Simulation summary

* zinc-blende beryllium selenide [F-43m]: GW (G0W0@PBEsol) calculated minimum direct band gap 5.731 eV; vs measured: smallest direct gap 5.5 eV (zincblende, direct gap at zone centre)